The Au_Zn defect (site 2 of 3) in Ba2 In3 Sn1 Zn4 in P-4m2 (1 in 16) was studied in r2SCAN, where its unit-cell parameter a equals 4.733 angstrom, its unit-cell parameter c equals 11.43 angstrom, its average distance from the impurity site to the 4 nearest atoms equals 2.783 angstrom and its ΔV/V (per-atom volumes) equals 0.344 %.
the Ge1 Hf1 Ir1(100) surface in Pnma (9.7 Å film) was studied in HSEsol, where its DOS within ~0.2 eV of E_F equals 0.215 states/eV per atom.
Within PBEsol, the Ca1 Cu1 Ge2 Pt1(100) surface in I-4m2 (8.4 Å film) is found to have a specific surface energy of 1.05 J/m2.
Pd substituting for Pt in PtNi3GeSi3 in R3 (1 in 4) was studied in PBEsol, where its DOS within ~0.4 eV of E_F equals 0.403 states/eV per atom.